Calculated properties

AM05 predicts that HfZrIr2Ni2 intermetallic [Pm] (remark: doubtful: it includes the strain energy of another functional's geometry) has a mixing energy relative to HfIrNi and ZrIrNi in the Cmcm structure of 0.912 meV atom⁻¹.